First-principles data

compound, symmetry, method, result, observed
AuScS₂, R3̄m, r2SCANh, volume 23 Å^3/atom, -
MnMoO₄, I4₁/a, r2SCAN+U, heat of formation -2.0 eV per atom, MnMoO4 (C2/m): formation enthalpy -290.7 kcal/mol (298 K)
tsumgallite (GaO(OH)), -, HSE06 with spin-orbit coupling where it matters, conduction-band effective mass 0.32 m_0, -
Ge₂TeSe, R3m, r2SCANh, calculated min. direct gap 1.20 eV; D_calc 5.60 g cm⁻³; E_compound − E_competing phases 82 meV atom⁻¹, -
NaCl-type InTe(311) surface, -, r2SCAN+rVV10, γ_surf 0.4 J/m^2, -
Sc₃Hf₃Os₄Ir₂, P4/mmm, r2SCAN, "intraband plasma energy at the r2SCAN level 4.41 eV; line resistivity at 8 nm linewidth and 300 K (square cross-section, r2SCAN) 17.0 uOhm cm; phonon-limited resistivity at 77 K from the Ziman formula (r2SCAN) 0.49 uOhm cm; electron momentum relaxation time at room temperature (Drude model) 78.7 fs; phonon-limited (1/ρ)(dρ/dT) at room temperature from r2SCAN 0.368 % per K; resistivity ratio of the least conductive to the most conductive direction at the r2SCAN level 1.47", -
CdZn₃Mn₄S₈, Cmm2, "Meep, on r2SCAN with the gap of HSE06", extinction ratio of the wire grid at 193 nm 39.0 dB; wire-grid transmission for the passed polarisation at 193 nm 26 %, -
Hf₅Zr₃Ti, P6̄2m, "PBEsol with the coupling to phonons, with spin-orbit coupling", Sommerfeld coefficient with SOC 24.90 mJ/(mol K²), -